{"formula": "LaSeH", "sg": "#187", "case": "in the unit cell of LuSeH", "xc": "r2SCAN", "median energy of optical excitations [eV]": 5.938}
{"formula": "AgH2OCl", "sg": "#51", "case": "(001) biaxial strain, ε = +2%", "xc": "r2SCAN", "median energy of optical excitations [eV]": 9.220, "strain energy [meV per atom]": 0.778, "mean biaxial stress (tension positive) [GPa]": 0.536}
{"formula": "Pb3SnSe3Te", "sg": "#38", "xc": "TASK", "median energy of optical excitations [eV]": 3.175}
{"formula": "Ba2CdSe2F2", "sg": "P-4m2", "case": "+3.6% shear strain between [100] and [001]", "xc": "r2SCAN", "median energy of optical excitations [eV]": 6.058, "strain energy [meV per atom]": 3.189, "shear stress σ_s [GPa]": 1.125}
{"formula": "Ca3MgZn2N2As2", "sg": "Pm", "xc": "PBEsol", "median energy of optical excitations [eV]": 3.534}
{"formula": "Ca2CdO2I2", "sg": "#12", "xc": "r2SCAN", "median energy of optical excitations [eV]": 6.904}
{"formula": "SbGaO2Se", "sg": "#99", "case": "under biaxial strain of +1.5% in the (001) plane, other dimensions fixed", "xc": "PBEsol", "median energy of optical excitations [eV]": 4.135, "strain energy [meV per atom]": 6.073, "mean biaxial stress (tension positive) [GPa]": 4.009}
{"formula": "orthorhombic cesium lead bromide", "sg": "#62", "case": "uniaxial strain ε = -2.4% along [010]", "xc": "rSCAN", "median energy of optical excitations [eV]": 6.372}
{"formula": "AlSCl", "sg": "#160", "xc": "r2SCAN+D3(BJ)", "median energy of optical excitations [eV]": 8.530}
{"formula": "YSeH", "sg": "P-6m2", "xc": "PBEsol", "median energy of optical excitations [eV]": 4.924}
{"formula": "InAl3As3P", "sg": "#38", "case": "shear strain of +1.5% between the [100] and [001] directions", "xc": "revTPSS", "median energy of optical excitations [eV]": 4.340, "strain energy [meV per atom]": 0.774, "shear stress σ_s [GPa]": 0.693}
{"formula": "HP-clinoenstatite magnesium metasilicate", "case": "(100) biaxial strain, ε = +1%", "xc": "r2SCAN", "median energy of optical excitations [eV]": 13.57, "strain energy [meV per atom]": 1.259, "mean biaxial stress (tension positive) [GPa]": 2.319}
{"formula": "Sr2CrTaO6", "sg": "#124", "xc": "evGW0@r2SCAN", "remark": "not the ground state", "median energy of optical excitations [eV]": 9.383}
{"formula": "SrAg2SnS3Se", "sg": "#1", "xc": "optPBE-vdW", "median energy of optical excitations [eV]": 4.651}
{"formula": "RhAsS", "sg": "#31", "case": "in the unit cell of CoAsS", "xc": "PBEsol", "median energy of optical excitations [eV]": 3.642}
{"formula": "Sr2BaAsPO8", "sg": "#160", "xc": "mBEEF", "median energy of optical excitations [eV]": 11.80}
{"formula": "xenon", "sg": "#229", "case": "pressure: 1 GPa", "xc": "r2SCAN+D4", "median energy of optical excitations [eV]": 10.60}
{"formula": "Mg2Ta2O7", "sg": "#12", "case": "uniaxial strain ε = -1% along [100]", "xc": "HSE06+BSE", "median energy of optical excitations [eV]": 9.015}
{"formula": "HgBrI", "sg": "Cmc21", "xc": "r2SCAN+D3(BJ)", "median energy of optical excitations [eV]": 5.744}
{"formula": "ytterbium(II) iodide", "sg": "#58", "xc": "r2SCAN", "median energy of optical excitations [eV]": 7.333}
{"formula": "magnesium aluminate spinel", "xc": "PBEsol", "median energy of optical excitations [eV]": 12.48}
{"formula": "tetragonal perovskite barium titanate", "case": "shear strain of +1.8% between the [100] and [001] directions", "xc": "r2SCAN", "median energy of optical excitations [eV]": 7.080, "strain energy [meV per atom]": 0.757, "shear stress σ_s [GPa]": 1.740}
{"formula": "Pb2AgCuS2F2", "sg": "#115", "xc": "G0W0+BSE", "median energy of optical excitations [eV]": 4.220}
{"formula": "AgGaSeSO8", "sg": "Cm", "xc": "B1WC", "median energy of optical excitations [eV]": 11.89}
{"formula": "Y2InGa2N5", "sg": "I4mm", "xc": "r2SCAN", "median energy of optical excitations [eV]": 5.482}
{"formula": "Mg2Zn2S2TeSe", "sg": "#6", "case": "in the unit cell of Mg2Cd2S2TeSe", "xc": "r2SCAN", "median energy of optical excitations [eV]": 5.824}
{"formula": "Mg3BN3", "sg": "P4/mmm", "case": "+2% biaxial strain in the (001) plane, other dimensions held", "xc": "mBJ", "median energy of optical excitations [eV]": 8.723}
{"formula": "CdSnBr6", "sg": "#148", "xc": "PBEsol", "median energy of optical excitations [eV]": 5.287}
{"formula": "oxygen", "sg": "#136", "xc": "sX-LDA", "remark": "doubtful: the result may have an error that comes from the set-up or the analysis", "median energy of optical excitations [eV]": 19.52}
{"formula": "La2AlInO6", "sg": "#148", "xc": "TASK", "median energy of optical excitations [eV]": 10.20}
{"formula": "perovskite bismuth indate", "sg": "#33", "case": "(100) biaxial strain, ε = +2.25%", "xc": "HSE06+BSE", "median energy of optical excitations [eV]": 5.752}
{"formula": "PbMg2Cl6", "sg": "#162", "xc": "LDA", "median energy of optical excitations [eV]": 8.422}